| crystal | symmetry | functional | cell volume per atom [Å³/atom] |
|---|---|---|---|
| ordered Ge$_{0.25}$Si$_{0.75}$ | R-3m | r²SCAN+rVV10 | 21 |
| PdTi$_5$Te$_{10}$ | Cm | DFT-r2SCAN | 29 |
| Mn$_4$(OH)$_9$F$_7$·H$_2$O | P1 | r²SCAN+rVV10 | 9 |
| Sr$_3$ONF | P2$_1$/m | DFT-HSE06 | 18 |
| Ir$_5$Si$_4$ | P-3m1 | DFT-r2SCAN | 15 |
| CaRh$_3$Te$_6$ | P-31m | DFT-r2SCAN | 28 |
| BaBiMn3AlO7 | P31c | r²SCAN+U | 15 |
| LiB$_2$ | P6/mmm | DFT-r2SCAN | 9 |
| Ta$_8$Pt$_2$C$_7$ | P-3m1 | DFT-PBEsol | 12 |
| Pt$_3$Ge | I4/mcm | DFT-r2SCAN | 15 |
| Ti$_8$C$_3$N$_4$ | P4$_3$32 | DFT-r2SCAN | 10 |
| As2Se2S | C2/m | r²SCAN+D4 | 24 |